Simulation summary

Calculations on Mn on Si's site in zinc-blende SiGe (F-43m) (an ordered alloy, net spin 4 μB at charge -1 and 5 μB at charge -2) with DFT (r2SCAN) (remark: such barriers missed their lab check, and real ones can be far lower) yield a classical electron capture barrier at charge -1 from the configuration coordinate diagram of 0.02 eV, an activation barrier for capture of an electron at charge -1, Marcus model of 0.02 eV and a nonradiative hole capture barrier in the Marcus approximation, charge state -2 before capture of 1.23 eV.